formula  symmetry  method  density [g cm⁻³]  E_compound − E_competing phases [meV atom⁻¹]  cohesive energy [eV/atom]  measured
caesium permanganate  #141  r2SCAN meta-GGA  3.64  3  4.14  CsMnO4 (orthorhombic, Pnma): density 3.597 g/cm³